Calculated properties

MoW (0 1 0) in #65, 6.7 Å film / DFT (PBE) (remark: doubtful) / DOS within ~0.2 eV of E_F 0.886 states/eV per atom
PaC2, (001) film, about 9 Å thick, with Si for the outermost C / DFT-LDA (remark: doubtful) / DOS within ~0.2 eV of E_F 0.505 states/eV per atom